Computed values

| Crystal | Space group | Case | Theory | Result |
|---|---|---|---|---|
| TiFeO4 | I-4m2 | Co substituting for Fe, 1 in 5 | HSE06 | near-Fermi-level density of states (DOS, window half-width ≈ 0.4 eV) 0.060 states/eV per atom; spin polarization around the Fermi energy 99.93 %; net spin magnetic moment per cell 15 μB; largest atomic spin magnetic moment 3.409 μB |
| Sr2Rh3Pt | #166 | neutral Rh on the Pt site (RhPt), 24 atoms per supercell | OFR2 | near-Fermi-level density of states (DOS, window half-width ≈ 0.4 eV) 1.023 states/eV per atom |